Simulation summary

When Na3WF7 [Cm] is calculated with r2SCAN+U (remark: has imaginary modes), the most negative phonon frequency is -20 1/cm, the frequency of the highest phonon mode is 582 1/cm and the highest Γ-point LO phonon wavenumber is 582 1/cm.
We ran r2SCAN+rVV10 on Sb2Te5 [No. 12] (remark: has imaginary modes) and found that its most negative phonon frequency is -7 1/cm and its frequency of the highest phonon mode is 187 1/cm.
We ran r²SCAN on CuAgLa2O2Se2 [No. 115] (remark: has imaginary modes) and found that its most negative phonon frequency is -27 1/cm, its frequency of the highest phonon mode is 532 1/cm and its highest Γ-point LO phonon wavenumber is 532 1/cm.
We ran r²SCAN on Al [Im-3m] (remark: has imaginary modes) and found that its most negative phonon frequency is -113 1/cm and its frequency of the highest phonon mode is 341 1/cm.